Simulation summary

## amorphous In-Ga oxide (In:Ga = 1:2), Ga atom (bonded to 5 O at 1.88 to 2.03 Å), defect-free, quenched sample 5
HSE06 on r²SCAN geometries results
remark: such values missed their lab check; a learned potential made the glass
⁷¹Ga quadrupolar coupling constant C_Q: -14.9 MHz

## a-InGaO (In:Ga = 1:5), Ga atom (bonded to 4 O; to 5 O without the defect; 2.64 Å from the defect) at an O vacancy with two H 4.0 and 5.8 Å away (charge +2; as one H on metal and a hydroxyl; the missing O was bonded to 3 Ga; the metals nearest to the vacant site are Ga at 2.1 Å, Ga at 2.2 Å, Ga at 2.6 Å, Ga at 2.8 Å and Ga at 3.0 Å)
LAK on r²SCAN geometries results
remark: such values missed their lab check; a learned potential made the glass; includes a lasting rearrangement of the glass
⁷¹Ga quadrupolar coupling constant C_Q: 23.3 MHz

## Ga2O3 (amorphous), Ga atom (bonded to 4 O; 3.46 Å from the defect) at an O vacancy with one H 3.0 Å away (charge -1; as H on metal; the missing O was bonded to 3 Ga; the metals nearest to the vacant site are Ga at 1.5 Å, Ga at 1.8 Å, Ga at 2.3 Å, Ga at 3.2 Å and Ga at 3.5 Å)
r²SCAN results
remark: such values missed their lab check; a learned potential made the glass; metals trap two of the electrons
⁷¹Ga quadrupolar coupling constant C_Q: 19.7 MHz
asymmetry ηQ of the quadrupole coupling tensor: 0.65

## amorphous Ga-Zn oxide (Ga:Zn = 1:1), Ga atom (bonded to 4 O; to 5 O without the defect; 2.37 Å from the defect) at an O vacancy holding one H (charge +1; as H on metal; the missing O was bonded to 3 Ga; nearest metals Ga at 1.9 Å, Ga at 2.4 Å, Ga at 2.8 Å, Zn at 2.9 Å and Zn at 3.4 Å)
HSE06 on r²SCAN geometries results
remark: such values missed their lab check; a learned potential made the glass
⁷¹Ga quadrupolar coupling constant C_Q: 42.4 MHz

## amorphous multicomponent oxide with In, Ga and Zn cations in a mole ratio of 1:3:2, Ga atom (with a share of the trapped electrons; neighbours O at 1.89, 1.89 and 1.94 Å; nearest metal Ga at 2.39 Å; 2.52 Å from the defect) at an O vacancy (charge 0; the missing O was bonded to 3 Ga; nearest metals Ga at 1.6 Å, Ga at 2.5 Å, Zn at 2.6 Å, Ga at 2.6 Å and Ga at 3.3 Å)
LAK on r²SCAN geometries results
remark: such values missed their lab check; a learned potential made the glass
⁷¹Ga quadrupolar coupling constant C_Q: -25.6 MHz
asymmetry ηQ of the quadrupole coupling tensor: 0.37

## amorphous In-Ga oxide (In:Ga = 2:1), Ga atom (bonded to 5 O at 1.83 to 2.19 Å), defect-free, quenched sample 7
r²SCAN results
remark: such values missed their lab check; a learned potential made the glass; the sign means little, as η is near 1
⁷¹Ga quadrupolar coupling constant C_Q: 11.9 MHz
asymmetry ηQ of the quadrupole coupling tensor: 0.97

## amorphous multicomponent oxide with In, Ga and Zn cations in a mole ratio of 3:2:1, Ga atom (bonded to 4 O; 2.64 Å from the defect) at an O vacancy holding two H (charge +2; as one H on metal and a hydroxyl; the missing O was bonded to 2 In and 2 Ga; nearest metals Ga at 1.7 Å, In at 2.3 Å, In at 2.4 Å, Ga at 2.6 Å and In at 3.5 Å)
r²SCAN results
remark: such values missed their lab check; a learned potential made the glass
⁷¹Ga quadrupolar coupling constant C_Q: -38.3 MHz
asymmetry ηQ of the quadrupole coupling tensor: 0.58

## a-GaZnO (Ga:Zn = 2:1), Ga atom (bonded to 5 O; to 4 O without the defect; 2.34 Å from the defect) at an O vacancy (charge +2; the missing O was bonded to 2 Ga and 1 Zn; nearest metals Ga at 2.3 Å, Ga at 2.5 Å, Ga at 2.6 Å, Zn at 3.1 Å and Ga at 3.4 Å)
HSE06 on r²SCAN geometries results
remark: such values missed their lab check; a learned potential made the glass
⁷¹Ga quadrupolar coupling constant C_Q: -25.4 MHz